a-InGaZnO₄ obtained at a quenching rate of 3 K ps⁻¹, Ga atom (bonded to 4 O at 1.77 to 1.94 Å), pristine structure from quench run 7 by HSE06 on r2SCAN geometries (remark: such values missed their lab check; a learned potential made the glass) => quadrupole coupling C_Q of ⁷¹Ga 28.2 MHz